orthorhombic La₃CaSe₄ in Cmmm, orthorhombic, neutral La-site vacancy (VLa) (site 2 of 2), 32-atom supercell, referenced to the pure elements | optPBE-vdW (remark: doubtful: it includes the strain energy of another functional's geometry) | E_f: 1.85 eV